First-principles data

Q: What does DFT-PBE give for AlScSi (No. 63)?
A: The ΔH<sub>f</sub> is -0.58 eV per atom.

Task: estimate the DFT-PBE result for potassium trithioantimonate(III) (K<sub>3</sub>SbS<sub>3</sub>) (No. 173).
Answer: ΔH<sub>f</sub> -0.96 eV per atom

Task: estimate the DFT-r2SCAN result for ordered Zr<sub>1.5</sub>Ti<sub>0.5</sub>Pt (No. 227).
Answer: ΔH<sub>f</sub> -0.80 eV per atom

Q: What does DFT-PBE give for Hf<sub>2</sub>S<sub>5</sub>Sn (No. 156)?
A: The ΔH<sub>f</sub> is -1.27 eV per atom.

Task: estimate the DFT-PBE result for Rh<sub>7</sub>Ti<sub>9</sub> (No. 221).
Answer: ΔH<sub>f</sub> -0.68 eV per atom

Experimentally, Sr(OH)2 (Pnma) has a formation enthalpy of -959.4 kJ/mol (298 K).
Q: What does DFT-PBE give for strontium dihydroxide (Sr(OH)<sub>2</sub>) (No. 62)?
A: The ΔH<sub>f</sub> is -1.84 eV per atom.

Task: estimate the r2SCAN+rVV10 result for Lu2CI2 (P3m1).
Answer: ΔH<sub>f</sub> -1.11 eV per atom

Q: What does r2SCAN+rVV10 give for PtSi<sub>3</sub>Sr (No. 107)?
A: The ΔH<sub>f</sub> is -0.70 eV per atom.

Task: estimate the DFT-HSE06 result for Cr<sub>2</sub>F<sub>11</sub>K<sub>4</sub>Mg (No. 15).
Answer: ΔH<sub>f</sub> -3.08 eV per atom

Task: estimate the DFT-r2SCAN result for LiO<sub>4</sub>ScZr (No. 13).
Answer: ΔH<sub>f</sub> -3.44 eV per atom

Q: What does DFT-r2SCAN give for InLuPt<sub>2</sub>Sc (No. 44)?
A: The ΔH<sub>f</sub> is -1.08 eV per atom.

Q: What does HSEsol give for AlNaPo<sub>2</sub> (No. 140)?
A: The ΔH<sub>f</sub> is -0.60 eV per atom.

Task: estimate the DFT-r2SCAN result for Cu<sub>2</sub>F<sub>12</sub>Zn<sub>3</sub> (No. 148).
Answer: ΔH<sub>f</sub> -2.10 eV per atom

Q: What does r2SCAN+rVV10 give for Ba<sub>2</sub>CdPb (No. 225)?
A: The ΔH<sub>f</sub> is -0.61 eV per atom.

Task: estimate the r2SCANh result for CuDyS<sub>2</sub> (No. 62).
Answer: ΔH<sub>f</sub> -1.66 eV per atom

Q: What does r2SCAN+rVV10 give for AgTe<sub>2</sub>Tm (No. 164)?
A: The ΔH<sub>f</sub> is -1.04 eV per atom.

Q: What does DFT-r2SCAN give for AlLiMn<sub>2</sub> (No. 225)?
A: The ΔH<sub>f</sub> is -0.13 eV per atom.

Q: What does DFT-r2SCAN give for LuO<sub>6</sub>U<sub>2</sub> (No. 71)?
A: The ΔH<sub>f</sub> is -3.72 eV per atom.

Q: What does r2SCAN+U give for caesium aluminium molybdate (CsAlMo<sub>2</sub>O<sub>8</sub>) (No. 164)?
A: The ΔH<sub>f</sub> is -2.36 eV per atom.

Q: What does DFT-r2SCAN give for Cr2ReB (Cmcm)?
A: The ΔH<sub>f</sub> is -0.19 eV per atom.

Task: estimate the DFT-r2SCAN result for Al<sub>6</sub>Ni<sub>3</sub>Si (No. 166).
Answer: ΔH<sub>f</sub> -0.45 eV per atom

Q: What does DFT-r2SCAN give for Cs<sub>2</sub>S<sub>3</sub>Se<sub>2</sub>Sn<sub>2</sub> (No. 215)?
A: The ΔH<sub>f</sub> is -0.89 eV per atom.

Task: estimate the r2SCAN+D4 result for HgLi<sub>2</sub>Se<sub>4</sub>TeY<sub>2</sub> (No. 160).
Answer: ΔH<sub>f</sub> -1.52 eV per atom

Q: What does r2SCAN+rVV10 give for RaPdF4 (P42/mmc)?
A: The ΔH<sub>f</sub> is -2.73 eV per atom.

Q: What does DFT-r2SCAN give for CaCuIn<sub>2</sub>Ni<sub>2</sub> (No. 191)?
A: The ΔH<sub>f</sub> is -0.23 eV per atom.

Q: What does rev-vdW-DF2 give for BIN (No. 39)?
A: The ΔH<sub>f</sub> is -0.88 eV per atom.

Q: What does r2SCAN+rVV10 give for NiC2N4H2 (Pnnm)?
A: The ΔH<sub>f</sub> is 0.01 eV per atom.

Q: What does DFT-PBE give for Al<sub>6</sub>Pt<sub>7</sub>Tm<sub>4</sub> (No. 229)?
A: The ΔH<sub>f</sub> is -1.14 eV per atom.

Task: estimate the DFT-PBEsol result for Ba3Hg2Cd6Zn4 (I4/mmm).
Answer: ΔH<sub>f</sub> -0.28 eV per atom

Q: What does DFT-r2SCAN give for PS<sub>3</sub>Y<sub>3</sub> (No. 161)?
A: The ΔH<sub>f</sub> is -2.19 eV per atom.

Task: estimate the DFT-r2SCAN result for Ta3Ni2AlC (Fd-3m).
Answer: ΔH<sub>f</sub> -0.55 eV per atom

Task: estimate the DFT-r2SCAN result for potassium hexafluoroniobate(V) (KNbF<sub>6</sub>) (No. 132).
Answer: ΔH<sub>f</sub> -3.40 eV per atom